{"compound": "AlNbO4", "space_group": "P2/c", "method": "r2SCAN meta-GGA", "mass per unit volume [g cm⁻³]": 5.078, "mean nearest-neighbor separation [Å]": 1.890, "a-axis length [Å]": 4.540, "b-axis lattice constant [Å]": 5.447, "length of lattice vector c [Å]": 4.866, "lattice parameter β (conventional cell) [deg]": 91.90}